Calculated properties

## Mg2Pb4S3Se3 (space group Cm)
PBEsol results
lowest optical phonon at the zone centre (negative if imaginary): 41.59 cm⁻¹

## CaAl2La (space group Fm-3m)
HISS results
density of states within about 0.2 eV of the Fermi level: 0.511 states/eV per atom
mean Fermi velocity: 6.390 10⁵ m/s
shear modulus (Hill average): 33.87 GPa
Young's modulus (Hill average): 81.86 GPa
elastic constant C11: 67.05 GPa
elastic constant C12: 36.69 GPa

## Ag5BrI4 (space group I4/mmm)
r2SCAN results
remark: doubtful
electron effective mass: 0.32 m_e

## 2H-silicon carbide, -1.5% axial strain in the [0001] direction
DD-RSH-CAM results
calculated band gap: 3.5 eV
measured: unstrained SiC (2H, P63mc): band gap = 3.3 eV (298 K, indirect, approximate)